Relaxed structures from a DFT study of interstitial Cu in Ge4SeS3 (P-1)

They can include metastable forms and reference structures, such as a clean host or a free molecule. Learned potentials proposed many of the starting structures, and made any amorphous part.

A periodic cell (CuGe72S54Se18, atomic moments summing to 0.6 μB), relaxed in r2SCAN+rVV10:
145
Lattice="6.8548 8.5378 -10.6638 6.9353 8.5062 10.6651 10.3842 -8.4173 -10.6642" pbc="T T T"
Ge 14.523 1.164 -17.372
Ge 14.256 -0.884 -14.648
Ge 16.483 1.862 -14.621
Ge 13.082 4.759 -14.637
Ge 18.858 4.77 -14.627
Se 13.206 2.236 -14.409
S 16.618 -0.546 -14.318
S 15.455 5.11 -14.328
S 21.23 5.129 -14.328
S 11.418 -3.315 -12.319
S 13.723 -0.549 -12.3
S 10.306 2.249 -12.266
S 16.078 2.267 -12.251
S 12.585 5.061 -12.263
S 18.359 5.084 -12.258
Ge 11.308 -0.869 -12.041
Ge 10.194 4.669 -11.972
Ge 15.973 4.687 -11.966
Ge 13.697 1.86 -11.926
Ge 12.531 7.472 -11.908
Ge 18.303 7.502 -11.913
Cu 12.994 -3.423 -10.695
Ge 10.479 -7.322 -9.395
Ge 9.327 -1.707 -9.405
Ge 15.05 -1.547 -9.42
Ge 8.152 3.957 -9.415
Ge 13.896 4.011 -9.398
Ge 19.679 4.035 -9.423
Ge 16.221 6.832 -9.359
Ge 21.995 6.859 -9.355
Ge 12.636 -5.268 -9.296
Ge 11.688 1.114 -9.348
Ge 17.427 1.197 -9.343
Ge 10.52 6.71 -9.321
S 12.697 -1.773 -9.185
S 9.286 0.71 -9.077
S 11.536 3.576 -9.06
S 17.312 3.612 -9.075
S 8.108 6.369 -9.07
S 13.837 6.435 -9.053
S 19.612 6.443 -9.076
S 16.123 9.251 -9.062
S 21.85 9.25 -9.059
S 10.254 -4.933 -9.047
S 15.061 0.867 -9.046
S 10.449 9.121 -9.028
S 7.496 -4.959 -6.971
S 6.4 0.676 -7.009
S 12.168 0.736 -6.97
S 5.215 6.325 -7.008
S 10.995 6.344 -6.961
S 16.75 6.412 -6.999
Se 9.799 -2.078 -6.93
Se 15.533 -2.044 -6.941
Se 8.633 3.562 -6.928
Se 14.392 3.642 -6.905
Se 7.454 9.202 -6.919
Se 13.227 9.254 -6.887
Se 18.957 9.288 -6.92
Ge 12.33 -1.702 -6.806
Ge 9.867 -4.608 -6.679
Ge 6.531 -1.726 -6.724
Ge 8.778 1.035 -6.717
Ge 14.537 1.112 -6.681
Ge 5.371 3.924 -6.729
Ge 11.146 3.935 -6.698
Ge 16.897 4.014 -6.712
Ge 7.586 6.68 -6.71
Ge 13.368 6.722 -6.675
Ge 19.12 6.765 -6.711
Ge 15.728 9.664 -6.691
Ge 9.966 9.55 -6.636
Ge 8.469 -1.027 -3.957
Ge 14.236 -1.005 -3.967
Ge 5.084 1.835 -4.006
Ge 10.826 1.877 -3.964
Ge 16.57 1.929 -3.967
Ge 7.281 4.61 -3.953
Ge 13.05 4.641 -3.956
Ge 18.843 4.679 -4.039
Ge 15.376 7.587 -3.972
Ge 17.625 10.392 -3.983
Ge 14.23 13.235 -3.96
Ge 9.626 7.532 -3.943
Ge 11.86 10.303 -3.943
Se 4.015 4.979 -3.778
Se 5.203 -0.679 -3.741
Se 10.977 -0.651 -3.739
Se 16.741 -0.596 -3.732
S 7.441 2.212 -3.664
S 13.197 2.24 -3.658
S 18.955 2.288 -3.7
Se 9.776 5.005 -3.709
Se 15.555 5.059 -3.712
S 17.754 7.978 -3.716
Se 8.607 10.655 -3.729
Se 14.37 10.705 -3.722
S 16.607 13.592 -3.668
S 11.996 7.898 -3.649
S 2.28 -0.648 -1.6
S 8.051 -0.631 -1.585
S 13.824 -0.599 -1.595
S 4.574 2.15 -1.625
S 10.342 2.192 -1.586
S 16.104 2.241 -1.59
S 6.822 5.018 -1.562
S 12.639 5.054 -1.586
S 9.124 7.848 -1.577
S 14.917 7.891 -1.6
S 11.468 10.712 -1.578
S 13.744 13.539 -1.59
Ge 2.167 1.763 -1.357
Ge 7.955 1.788 -1.296
Ge 13.713 1.819 -1.299
Ge 4.502 4.511 -1.35
Ge 6.727 7.47 -1.281
Ge 12.528 7.477 -1.294
Ge 11.353 13.14 -1.299
Ge 10.271 4.603 -1.223
Ge 15.986 4.649 -1.219
Ge 9.09 10.273 -1.236
Ge 14.869 10.31 -1.241
Ge 13.687 15.956 -1.239
Ge 11.644 1.148 1.249
Ge 10.46 6.786 1.242
Ge 5.942 1.065 1.292
Ge 8.191 3.921 1.313
Ge 13.967 3.951 1.327
Ge 12.816 9.606 1.299
S 5.809 3.497 1.581
S 11.568 3.562 1.596
S 8.085 6.351 1.581
S 13.874 6.376 1.578
S 10.425 9.207 1.587
S 12.706 12.03 1.574
S 2.931 3.404 3.658
S 8.711 3.525 3.673
Se 10.949 6.41 3.729
S 7.564 9.17 3.67
Se 9.795 12.048 3.723
Ge 5.312 3.839 3.927
Ge 7.663 6.76 3.941
Ge 11.083 3.886 3.963
Ge 9.935 9.519 3.952
Ge 9.623 7.45 6.696

A periodic cell (CuGe32S24Se8, charge +1), relaxed in r2SCAN+rVV10:
65
Lattice="2.3529 -11.3034 -0.0003 -11.5463 -0.0593 -0.0006 -3.515 2.8268 -10.6645" pbc="T T T"
Ge -6.926 -7.385 -9.623
Ge -12.577 -7.471 -9.438
Ge -10.3 -4.638 -9.351
Ge -4.517 -4.63 -9.374
Ge -8 -1.843 -9.438
Ge -2.248 -1.77 -9.439
Ge -11.466 0.995 -9.393
Ge -5.623 0.99 -9.389
S -3.397 -7.88 -9.166
S -8.034 0.582 -9.172
S -9.251 -7.871 -9.127
S -12.683 -5.06 -9.076
S -6.921 -5.009 -9.093
S -10.385 -2.223 -9.088
S -4.621 -2.207 -9.102
S -13.852 0.592 -9.092
Se -6.277 -7.844 -7.053
S -9.766 -5.044 -7.003
S -3.985 -5.042 -7.028
S -10.924 0.615 -7.039
S -5.156 0.62 -7.012
Se -0.549 -7.782 -6.942
Se -7.51 -2.174 -6.934
Se -1.745 -2.128 -6.946
Ge -3.773 -7.453 -6.809
Ge -8.544 0.888 -6.826
Ge -9.589 -7.439 -6.731
Ge -7.386 -4.704 -6.707
Ge -1.617 -4.653 -6.711
Ge -10.786 -1.794 -6.723
Ge -4.997 -1.79 -6.735
Ge -2.775 0.994 -6.725
Cu -5.871 -8.765 -4.842
Ge -9.966 -9.571 -3.988
Ge -1.979 -6.741 -3.952
Ge -11.102 -3.888 -3.986
Ge -5.297 -3.901 -3.99
Ge -8.841 -1.119 -3.961
Ge -3.044 -1.142 -3.998
Ge -4.032 -9.699 -3.79
Ge -7.818 -6.679 -3.838
Se -10.996 -6.424 -3.752
Se -12.082 -0.778 -3.751
S -1.776 -9.173 -3.651
Se -5.248 -6.435 -3.69
S -8.719 -3.517 -3.671
S -2.923 -3.544 -3.683
Se -6.289 -0.831 -3.712
S -7.627 -9.092 -3.495
S 1.131 -9.14 -1.621
S -2.318 -6.335 -1.581
S -5.777 -3.586 -1.608
S -0.014 -3.508 -1.608
S -9.214 -0.728 -1.577
S -3.41 -0.724 -1.607
S -4.555 -9.227 -1.475
S -8.158 -6.294 -1.504
Ge -1.201 -9.62 -1.265
Ge -8.204 -3.874 -1.291
Ge -2.409 -3.906 -1.31
Ge -4.671 -6.778 -1.184
Ge 1.007 -6.707 -1.242
Ge -11.603 -1.154 -1.246
Ge -5.755 -1.193 -1.196
Ge -6.949 -9.658 -1.105

A periodic cell (CuGe32S24Se8, charge +1), relaxed in r2SCAN+rVV10 with forces of up to 0.10 eV/Å left:
65
Lattice="2.3529 -11.3034 -0.0003 -11.5463 -0.0593 -0.0006 -3.515 2.8268 -10.6645" pbc="T T T"
Cu -12.236 -3.123 -10.155
Ge -1.088 -7.438 -9.464
Ge -8.009 -1.766 -9.471
Ge -6.83 -7.442 -9.433
Ge -4.465 -4.614 -9.355
Ge -11.459 0.976 -9.359
Ge -5.719 1.054 -9.371
Ge -10.106 -4.79 -9.225
Ge -2.338 -1.676 -9.243
S -9.209 -7.903 -9.084
S -3.459 -7.825 -9.092
S -6.859 -5.016 -9.07
S -8.113 0.64 -9.083
S -12.551 -5.077 -8.963
S -10.355 -2.335 -8.991
S -4.622 -2.172 -9.048
S -13.882 0.606 -9.037
Se -0.566 -7.768 -6.965
S -3.972 -5.012 -6.992
Se -7.531 -2.153 -6.971
S -10.941 0.601 -7
S -5.211 0.672 -6.993
Se -6.341 -7.804 -6.921
S -9.658 -5.116 -6.903
Se -1.785 -2.085 -6.821
Ge -9.579 -7.533 -6.696
Ge -3.813 -7.42 -6.706
Ge -7.293 -4.67 -6.682
Ge -8.56 0.966 -6.697
Ge -1.635 -4.612 -6.586
Ge -10.816 -1.775 -6.608
Ge -5.06 -1.718 -6.645
Ge -2.848 1.034 -6.636
Ge -7.615 -6.85 -4.128
Ge -9.909 -9.548 -3.954
Ge -4.126 -9.53 -3.982
Ge -1.963 -6.757 -3.996
Ge -11.141 -3.864 -3.99
Ge -5.322 -3.867 -3.958
Ge -8.883 -1.064 -3.993
Se -11.008 -6.405 -3.854
Ge -3.101 -1.091 -3.937
S -8.758 -3.472 -3.783
Se -6.359 -0.744 -3.753
S -7.518 -9.2 -3.68
S -1.755 -9.154 -3.685
Se -5.171 -6.399 -3.749
S -2.941 -3.502 -3.66
Se -12.127 -0.765 -3.715
S -8.196 -6.245 -1.707
S -4.596 -9.186 -1.606
S 1.153 -9.104 -1.6
S -2.322 -6.325 -1.606
S -5.831 -3.523 -1.603
S 0.002 -3.513 -1.59
S -9.249 -0.685 -1.594
S -3.483 -0.669 -1.574
Ge 0.957 -6.676 -1.383
Ge -8.268 -3.822 -1.439
Ge -6.986 -9.568 -1.316
Ge -1.234 -9.548 -1.319
Ge -4.693 -6.772 -1.257
Ge -2.408 -3.911 -1.309
Ge -5.86 -1.109 -1.252
Ge -11.612 -1.146 -1.233

A periodic cell (CuGe32S24Se8, charge -1), relaxed in r2SCAN+rVV10 with forces of up to 0.13 eV/Å left:
65
Lattice="2.3529 -11.3034 -0.0003 -11.5463 -0.0593 -0.0006 -3.515 2.8268 -10.6645" pbc="T T T"
Ge -11.67 1.095 -9.673
Ge -6.942 -7.4 -9.5
Ge -1.066 -7.454 -9.384
Ge -8.019 -1.873 -9.433
Ge -2.207 -1.82 -9.386
Ge -5.665 0.977 -9.353
Ge -10.26 -4.687 -9.32
Ge -4.518 -4.674 -9.349
S -3.446 -7.912 -9.078
S -9.315 -7.815 -9.085
S -10.357 -2.278 -9.053
S -4.574 -2.27 -9.058
S -13.958 0.542 -9.079
S -8.103 0.585 -9.094
S -12.661 -5.098 -9.028
S -6.937 -5.009 -9.05
S -11.035 0.608 -7.171
Se -6.4 -7.79 -6.968
S -3.981 -5.08 -6.987
S -5.18 0.578 -6.987
Se -0.602 -7.833 -6.874
S -9.781 -5.064 -6.942
Se -7.513 -2.157 -6.935
Se -1.7 -2.164 -6.881
Ge -8.792 1.072 -6.926
Ge -9.624 -7.484 -6.66
Ge -3.833 -7.484 -6.692
Ge -1.596 -4.691 -6.653
Ge -5.001 -1.828 -6.682
Ge -2.796 0.941 -6.672
Ge -7.409 -4.672 -6.644
Ge -10.721 -1.748 -6.649
Ge -8.531 0.379 -4.514
Ge -4.073 -9.595 -3.987
Ge -11.125 -3.975 -3.964
Ge -10.087 -9.563 -3.864
Ge -1.845 -7.053 -3.927
Ge -7.708 -6.764 -3.924
Ge -5.381 -3.918 -3.946
Cu -9.743 -1.511 -3.938
Ge -3.196 -1.119 -3.906
S -8.804 -3.552 -3.754
Se -6.056 -0.836 -3.831
Se -10.939 -6.516 -3.682
Se -5.201 -6.459 -3.729
S -3.018 -3.563 -3.68
S -1.355 -9.372 -3.573
Se -12.088 -0.785 -3.627
S -7.629 -9.149 -3.529
S -4.598 -9.275 -1.609
S -2.313 -6.449 -1.599
S -8.098 -6.312 -1.571
S -5.878 -3.571 -1.598
S -0.066 -3.564 -1.589
S 1.27 -9.208 -1.458
S -3.417 -0.817 -1.502
S -9.274 -0.725 -1.469
Ge -2.447 -3.999 -1.351
Ge -8.298 -3.877 -1.427
Ge -5.856 -1.136 -1.357
Ge -4.678 -6.868 -1.259
Ge -6.999 -9.652 -1.156
Ge -1.133 -9.676 -1.232
Ge -10.437 -6.837 -1.195
Ge -0.082 -1.125 -1.144

A periodic cell (CuGe32S24Se8, charge +2, net moment 1 μB), relaxed in HSE06:
65
Lattice="2.3529 -11.3034 -0.0003 -11.5463 -0.0593 -0.0006 -3.515 2.8268 -10.6645" pbc="T T T"
Ge -1.095 -7.356 -9.55
Ge -6.891 -7.379 -9.471
Ge -5.699 1.035 -9.47
Ge -10.295 -4.642 -9.38
Ge -4.581 -4.571 -9.417
Ge -8.009 -1.8 -9.408
Ge -2.21 -1.834 -9.426
Ge -11.362 0.985 -9.39
S -3.468 -7.826 -9.189
S -13.737 0.533 -9.156
S -12.686 -5.052 -9.076
S -6.947 -4.989 -9.054
S -10.384 -2.236 -9.07
S -8.047 0.63 -9.079
S -9.194 -7.897 -9.05
S -4.609 -2.19 -9.05
Se -0.497 -7.858 -7.088
S -5.016 0.604 -7.117
Se -6.361 -7.805 -6.983
S -9.773 -5.05 -7.027
S -3.988 -5.029 -7.044
S -10.877 0.581 -7.034
Ge -3.96 -7.34 -6.916
Se -1.731 -2.176 -6.924
Se -7.523 -2.131 -6.912
Ge -2.59 0.89 -6.832
Ge -9.566 -7.421 -6.681
Ge -7.415 -4.655 -6.673
Ge -1.594 -4.702 -6.703
Ge -10.756 -1.828 -6.703
Ge -5.004 -1.799 -6.671
Ge -8.515 0.95 -6.724
Cu -2.444 -8.78 -5.794
Ge -9.91 -9.57 -3.959
Ge -11.085 -3.896 -3.954
Ge -8.86 -1.137 -3.964
Ge -3.06 -1.097 -3.963
Ge -4.282 -9.498 -3.87
Ge -7.708 -6.77 -3.927
Ge -5.313 -3.846 -3.948
Ge -1.992 -6.638 -3.845
Se -10.998 -6.433 -3.738
Se -5.193 -6.377 -3.696
Se -12.1 -0.78 -3.721
Se -6.358 -0.696 -3.723
S -7.56 -9.165 -3.593
S -1.918 -9.044 -3.56
S -8.716 -3.527 -3.643
S -2.944 -3.483 -3.638
S 1.156 -9.149 -1.598
S -8.108 -6.342 -1.59
S -5.794 -3.514 -1.593
S -0.02 -3.509 -1.588
S -9.241 -0.697 -1.595
S -3.461 -0.68 -1.585
S -4.711 -9.132 -1.534
S -2.37 -6.265 -1.503
Ge -7.056 -9.608 -1.263
Ge -10.475 -6.781 -1.265
Ge -8.185 -3.918 -1.299
Ge -2.421 -3.845 -1.283
Ge -11.589 -1.168 -1.251
Ge -1.16 -9.621 -1.165
Ge -4.751 -6.702 -1.207
Ge -5.841 -1.109 -1.241

A periodic cell (CuGe32S24Se8, charge +1), relaxed in HSE06:
65
Lattice="2.3529 -11.3034 -0.0003 -11.5463 -0.0593 -0.0006 -3.515 2.8268 -10.6645" pbc="T T T"
Ge -6.9 -7.379 -9.469
Ge -1.108 -7.371 -9.518
Ge -5.726 1.06 -9.482
Ge -10.294 -4.644 -9.367
Ge -4.584 -4.572 -9.405
Ge -8.02 -1.789 -9.413
Ge -2.221 -1.827 -9.427
Ge -11.373 0.984 -9.395
S -3.501 -7.811 -9.168
S -13.757 0.541 -9.178
S -9.212 -7.894 -9.068
S -12.69 -5.041 -9.083
S -6.954 -4.972 -9.057
S -10.388 -2.232 -9.067
S -8.076 0.639 -9.091
S -4.614 -2.184 -9.044
S -5.029 0.603 -7.13
Se -6.388 -7.794 -6.965
Se -0.509 -7.839 -7.042
S -9.773 -5.048 -7.012
S -3.997 -5.012 -7.036
S -10.893 0.588 -7.028
Ge -3.98 -7.334 -6.878
Se -1.74 -2.157 -6.926
Se -7.528 -2.124 -6.916
Ge -2.603 0.907 -6.849
Ge -9.566 -7.433 -6.703
Ge -7.41 -4.653 -6.685
Ge -1.595 -4.689 -6.717
Ge -10.766 -1.815 -6.699
Ge -5.01 -1.789 -6.67
Ge -8.53 0.962 -6.728
Cu -2.458 -8.81 -5.809
Ge -11.067 -3.921 -3.959
Ge -8.844 -1.146 -3.954
Ge -3.054 -1.096 -3.955
Ge -9.904 -9.573 -3.95
Ge -7.696 -6.78 -3.931
Ge -5.308 -3.857 -3.945
Ge -4.306 -9.488 -3.826
Ge -1.979 -6.64 -3.839
Se -10.968 -6.451 -3.737
Se -5.167 -6.393 -3.733
Se -12.092 -0.792 -3.746
Se -6.338 -0.71 -3.735
S -7.553 -9.178 -3.634
S -1.927 -9.044 -3.57
S -8.701 -3.541 -3.641
S -2.942 -3.484 -3.64
S 1.179 -9.168 -1.58
S -8.075 -6.353 -1.579
S -5.783 -3.522 -1.591
S -0.009 -3.52 -1.599
S -9.229 -0.703 -1.596
S -3.455 -0.678 -1.585
S -4.689 -9.144 -1.477
S -2.341 -6.265 -1.486
Ge -7.063 -9.595 -1.273
Ge -10.446 -6.793 -1.261
Ge -8.171 -3.931 -1.299
Ge -2.404 -3.852 -1.285
Ge -11.585 -1.17 -1.269
Ge -5.841 -1.108 -1.263
Ge -1.157 -9.605 -1.18
Ge -4.732 -6.707 -1.221

A periodic cell (CuGe32S24Se8, net moment 1 μB), relaxed in HSE06:
65
Lattice="2.3529 -11.3034 -0.0003 -11.5463 -0.0593 -0.0006 -3.515 2.8268 -10.6645" pbc="T T T"
Ge -6.78 -7.449 -9.353
Ge -1.077 -7.377 -9.372
Ge -2.223 -1.764 -9.386
Ge -8.049 -1.666 -9.393
Ge -4.508 -4.614 -9.313
Ge -11.368 0.933 -9.328
Ge -5.674 1.093 -9.331
Ge -10.432 -5.386 -9.235
S -6.899 -5.023 -9.059
S -4.605 -2.189 -9.075
S -10.402 -1.88 -9.144
S -13.786 0.59 -9.065
S -9.122 -7.904 -9.003
S -3.466 -7.827 -9.026
S -12.829 -5.053 -9.026
S -8.036 0.741 -9.033
S -9.766 -5.105 -6.968
S -4.034 -4.983 -6.954
S -10.903 0.623 -6.961
S -5.116 0.646 -7.007
Se -6.335 -7.774 -6.865
Se -0.531 -7.789 -6.903
Se -7.533 -2.133 -6.919
Se -1.735 -2.121 -6.908
Ge -10.75 -1.806 -6.77
Ge -3.832 -7.385 -6.671
Ge -7.382 -4.667 -6.73
Ge -1.663 -4.646 -6.669
Ge -5.01 -1.755 -6.725
Ge -8.536 1 -6.674
Ge -2.741 0.989 -6.714
Ge -9.565 -7.5 -6.635
Ge -9.906 -9.532 -3.955
Ge -4.055 -9.513 -4.014
Ge -7.644 -6.771 -4.04
Ge -1.881 -6.76 -3.963
Ge -5.303 -3.828 -3.973
Ge -8.849 -1.071 -4.005
Ge -3.062 -1.084 -3.956
Ge -11.128 -3.866 -3.947
Se -5.149 -6.376 -3.764
Se -6.323 -0.72 -3.76
S -7.529 -9.153 -3.685
Se -10.942 -6.397 -3.696
S -8.75 -3.467 -3.701
Se -12.095 -0.757 -3.74
S -1.702 -9.15 -3.648
S -2.939 -3.483 -3.636
S -8.131 -6.221 -1.665
S -4.563 -9.189 -1.64
S 1.203 -9.138 -1.581
S -2.314 -6.318 -1.57
S -5.822 -3.466 -1.63
S -0.018 -3.475 -1.581
S -9.225 -0.671 -1.629
S -3.447 -0.66 -1.592
Ge -6.974 -9.575 -1.359
Ge -8.238 -3.785 -1.368
Ge -1.191 -9.551 -1.286
Ge -4.618 -6.833 -1.35
Ge -2.416 -3.871 -1.276
Ge -5.83 -1.064 -1.267
Ge -10.47 -6.788 -1.203
Ge -11.603 -1.11 -1.247
Cu -6.547 -6.361 -0.014

A periodic cell (CuGe32S24Se8, charge -1), relaxed in HSE06 with forces of up to 0.13 eV/Å left:
65
Lattice="2.3529 -11.3034 -0.0003 -11.5463 -0.0593 -0.0006 -3.515 2.8268 -10.6645" pbc="T T T"
Cu -10.119 -3.689 -10.602
Ge -12.379 -7.327 -9.368
Ge -2.222 -1.764 -9.379
Ge -8.074 -1.664 -9.411
Ge -6.682 -7.498 -9.305
Ge -10.515 -5.58 -9.261
Ge -4.478 -4.642 -9.3
Ge -11.352 0.912 -9.326
Ge -5.717 1.216 -9.336
S -10.416 -1.903 -9.18
S -6.884 -5.066 -9.075
S -12.971 -4.966 -9.095
S -4.599 -2.192 -9.09
S -13.78 0.602 -9.073
S -3.606 -7.767 -9.018
S -8.07 0.734 -9.028
S -9.033 -7.967 -8.948
S -9.767 -5.19 -7.002
S -10.903 0.575 -6.956
S -5.136 0.669 -7.028
Se -0.507 -7.776 -6.91
S -4.084 -4.971 -6.932
Se -7.548 -2.149 -6.941
Se -1.749 -2.113 -6.907
Se -6.368 -7.782 -6.805
Ge -7.403 -4.705 -6.773
Ge -1.694 -4.657 -6.753
Ge -10.75 -1.851 -6.815
Ge -5.022 -1.739 -6.757
Ge -3.851 -7.395 -6.708
Ge -8.548 0.985 -6.669
Ge -2.762 1.006 -6.735
Ge -9.534 -7.545 -6.6
Ge -9.916 -9.521 -3.959
Ge -4.046 -9.493 -4.02
Ge -7.643 -6.739 -4.027
Ge -1.886 -6.734 -3.951
Ge -5.288 -3.825 -3.961
Ge -8.847 -1.07 -3.999
Ge -3.052 -1.081 -3.959
Ge -11.115 -3.861 -3.948
Se -6.322 -0.708 -3.76
S -7.532 -9.132 -3.698
Se -10.936 -6.389 -3.701
Se -5.149 -6.367 -3.731
S -8.736 -3.466 -3.695
Se -12.092 -0.746 -3.744
S -1.696 -9.131 -3.646
S -2.928 -3.476 -3.622
S -4.556 -9.182 -1.652
S 1.209 -9.124 -1.585
S -2.295 -6.313 -1.555
S -8.122 -6.208 -1.646
S -0.002 -3.462 -1.58
S -5.813 -3.448 -1.618
S -9.214 -0.659 -1.634
S -3.443 -0.645 -1.594
Ge -6.955 -9.543 -1.385
Ge -8.226 -3.774 -1.352
Ge -1.181 -9.534 -1.274
Ge -4.622 -6.819 -1.291
Ge -2.389 -3.872 -1.254
Ge -5.827 -1.045 -1.263
Ge -10.468 -6.771 -1.193
Ge -11.598 -1.083 -1.232

A periodic cell (CuGe32S24Se8, charge +3), relaxed in HSE06:
65
Lattice="2.3529 -11.3034 -0.0003 -11.5463 -0.0593 -0.0006 -3.515 2.8268 -10.6645" pbc="T T T"
Ge -12.55 -7.508 -9.397
Ge -6.821 -7.442 -9.416
Ge -4.502 -4.612 -9.356
Ge -2.263 -1.736 -9.416
Ge -10.274 -4.652 -9.255
Ge -7.989 -1.782 -9.282
Ge -11.48 0.979 -9.327
Ge -5.668 0.99 -9.336
S -9.18 -7.888 -9.052
S -3.378 -7.885 -9.097
S -13.88 0.602 -9.062
S -8.088 0.59 -9.057
S -12.596 -5.075 -9.038
S -6.845 -5.042 -8.976
S -4.602 -2.226 -9.004
S -10.366 -2.263 -8.901
S -3.915 -5.074 -7.059
Se -6.291 -7.841 -6.973
S -9.681 -5.119 -7.005
S -5.16 0.605 -6.976
Se -0.519 -7.803 -6.913
Se -7.478 -2.219 -6.881
Se -1.798 -2.147 -6.93
S -10.983 0.679 -6.946
Ge -3.773 -7.478 -6.752
Ge -9.555 -7.519 -6.706
Ge -1.575 -4.666 -6.671
Ge -8.584 0.954 -6.676
Ge -2.783 0.967 -6.687
Ge -7.337 -4.726 -6.65
Ge -4.986 -1.775 -6.642
Ge -10.975 -1.628 -6.323
Ge -7.681 -6.782 -4.053
Ge -4.034 -9.574 -4.047
Ge -9.905 -9.484 -3.979
Ge -1.851 -6.812 -4.046
Ge -5.315 -3.861 -4.043
Se -5.162 -6.397 -3.879
Ge -11.192 -3.871 -3.936
Ge -3.145 -1.062 -3.932
Ge -8.872 -1.025 -3.91
Se -12.144 -0.728 -3.767
S -8.832 -3.436 -3.689
Se -6.338 -0.772 -3.677
S -1.695 -9.182 -3.639
S -7.531 -9.133 -3.645
Se -10.95 -6.376 -3.635
S -2.992 -3.471 -3.631
S -8.11 -6.22 -1.692
S -5.918 -3.56 -1.687
S -4.583 -9.165 -1.635
S 1.21 -9.15 -1.591
S -2.329 -6.32 -1.647
S -0.122 -3.472 -1.588
S -3.446 -0.702 -1.556
S -9.268 -0.647 -1.551
Ge -4.56 -6.866 -1.541
Ge -8.342 -3.795 -1.393
Ge -1.175 -9.576 -1.258
Ge -7 -9.528 -1.297
Ge -2.498 -3.888 -1.3
Ge -10.422 -6.832 -1.153
Ge -11.652 -1.097 -1.246
Ge -5.811 -1.117 -1.176
Cu -6.155 -5.603 -0.368

A periodic cell (CuGe32S24Se8, charge +2, net moment 1 μB), relaxed in DD-RSH-CAM:
65
Lattice="2.3529 -11.3034 -0.0003 -11.5463 -0.0593 -0.0006 -3.515 2.8268 -10.6645" pbc="T T T"
Ge -1.097 -7.359 -9.566
Ge -6.894 -7.38 -9.49
Ge -5.697 1.036 -9.484
Ge -10.296 -4.643 -9.389
Ge -4.58 -4.568 -9.435
Ge -8.009 -1.802 -9.42
Ge -2.207 -1.839 -9.442
Ge -11.356 0.982 -9.403
S -3.47 -7.824 -9.188
S -13.732 0.529 -9.174
S -9.193 -7.902 -9.062
S -12.687 -5.053 -9.083
S -6.947 -4.989 -9.062
S -10.384 -2.237 -9.074
S -4.609 -2.188 -9.066
S -8.047 0.628 -9.084
Se -0.478 -7.856 -7.105
S -3.999 -5.007 -7.06
S -5.006 0.578 -7.139
Se -6.376 -7.797 -6.999
S -9.773 -5.054 -7.032
S -10.879 0.579 -7.039
Ge -3.971 -7.319 -6.909
Se -1.737 -2.167 -6.927
Se -7.527 -2.126 -6.914
Ge -2.582 0.886 -6.848
Ge -9.561 -7.427 -6.688
Ge -7.415 -4.654 -6.674
Ge -1.601 -4.7 -6.704
Ge -10.758 -1.829 -6.699
Ge -5 -1.81 -6.678
Ge -8.516 0.955 -6.724
Cu -2.436 -8.793 -5.783
Ge -9.911 -9.567 -3.961
Ge -11.085 -3.898 -3.955
Ge -8.859 -1.135 -3.969
Ge -3.064 -1.096 -3.967
Ge -7.708 -6.766 -3.931
Ge -5.314 -3.847 -3.947
Ge -4.29 -9.498 -3.838
Ge -1.992 -6.641 -3.829
Se -10.995 -6.438 -3.733
Se -5.187 -6.381 -3.701
Se -12.097 -0.782 -3.717
Se -6.353 -0.702 -3.709
S -7.561 -9.161 -3.591
S -8.716 -3.525 -3.64
S -2.944 -3.483 -3.637
S -1.921 -9.047 -3.511
S 1.156 -9.146 -1.594
S -8.105 -6.341 -1.585
S -5.791 -3.519 -1.584
S -0.019 -3.506 -1.583
S -9.24 -0.692 -1.593
S -3.459 -0.681 -1.582
S -4.716 -9.135 -1.505
S -2.369 -6.261 -1.491
Ge -7.064 -9.603 -1.251
Ge -10.472 -6.779 -1.252
Ge -8.185 -3.918 -1.29
Ge -2.424 -3.84 -1.275
Ge -4.753 -6.7 -1.196
Ge -11.588 -1.164 -1.239
Ge -5.835 -1.114 -1.225
Ge -1.163 -9.619 -1.141

A periodic cell (CuGe32S24Se8, charge +1), relaxed in DD-RSH-CAM with forces of up to 0.10 eV/Å left:
65
Lattice="2.3529 -11.3034 -0.0003 -11.5463 -0.0593 -0.0006 -3.515 2.8268 -10.6645" pbc="T T T"
Ge -6.904 -7.382 -9.483
Ge -1.109 -7.371 -9.532
Ge -5.725 1.056 -9.496
Ge -10.294 -4.644 -9.374
Ge -4.583 -4.57 -9.421
Ge -8.022 -1.789 -9.422
Ge -2.22 -1.832 -9.44
Ge -11.367 0.982 -9.405
S -3.504 -7.81 -9.17
S -13.753 0.538 -9.194
S -9.217 -7.896 -9.079
S -12.692 -5.04 -9.09
S -6.957 -4.971 -9.067
S -10.39 -2.23 -9.07
S -4.615 -2.184 -9.058
S -8.077 0.639 -9.098
Se -0.5 -7.836 -7.053
S -5.022 0.581 -7.148
Se -6.405 -7.784 -6.972
S -9.776 -5.049 -7.014
S -4.008 -4.99 -7.046
S -10.896 0.588 -7.028
Ge -3.996 -7.31 -6.882
Se -1.745 -2.15 -6.925
Se -7.532 -2.118 -6.916
Ge -2.598 0.901 -6.866
Ge -9.564 -7.436 -6.705
Ge -7.413 -4.652 -6.687
Ge -1.6 -4.687 -6.718
Ge -10.765 -1.816 -6.694
Ge -5.007 -1.798 -6.676
Ge -8.531 0.966 -6.729
Cu -2.46 -8.816 -5.793
Ge -9.903 -9.572 -3.95
Ge -11.067 -3.921 -3.961
Ge -8.845 -1.145 -3.959
Ge -3.056 -1.095 -3.959
Ge -7.697 -6.779 -3.935
Ge -5.308 -3.858 -3.944
Ge -4.301 -9.493 -3.796
Ge -1.975 -6.646 -3.825
Se -10.963 -6.457 -3.735
Se -5.163 -6.398 -3.735
Se -12.087 -0.796 -3.747
Se -6.334 -0.716 -3.732
S -7.549 -9.177 -3.632
S -8.701 -3.54 -3.642
S -2.941 -3.485 -3.642
S -1.919 -9.051 -3.525
S 1.185 -9.166 -1.574
S -8.071 -6.352 -1.575
S -5.782 -3.525 -1.583
S -0.008 -3.52 -1.595
S -9.227 -0.702 -1.593
S -3.453 -0.682 -1.581
S -4.693 -9.142 -1.46
S -2.338 -6.264 -1.479
Ge -7.07 -9.593 -1.263
Ge -8.173 -3.93 -1.291
Ge -2.407 -3.848 -1.28
Ge -11.584 -1.168 -1.26
Ge -1.155 -9.606 -1.153
Ge -10.442 -6.792 -1.248
Ge -4.734 -6.7 -1.211
Ge -5.837 -1.11 -1.25
